First-principles data

Task: estimate the HSE result for Sn(Se) in rhombohedral Bi2Se3 (6c Wyckoff site, 3 Bi neighbors, mean distance 2.85 Å) (remark: spin-orbit coupling matters here, and is left out; a charge may not be stable; this method missed its lab check).
Answer: E(0/-) - E_VBM 0.82 eV, E_CBM - E(0/-) 0.01 eV, E(-/2-) - E_VBM 0.83 eV and E_CBM - E(-/2-) 0.00 eV

Q: What does r²SCAN give for Cd(Os) in AlOs (Pm-3m) (chemical-potential range limited by precipitation of the pure elements or by vacancies forming spontaneously, without other compounds as competing phases) (remark: not checked against measurements)?
A: The solution energy of Cd under Os-rich conditions, relative to bulk Cd is 1.05 eV and the solution energy of Cd under Al-rich conditions, relative to bulk Cd is 0.16 eV.